YSbP4 [P2_1/m] / r2SCAN / volume per atom: 22.6 A^3/atom
La2CBr2 [R-3m] / rev-vdW-DF2 / volume per atom: 28.0 A^3/atom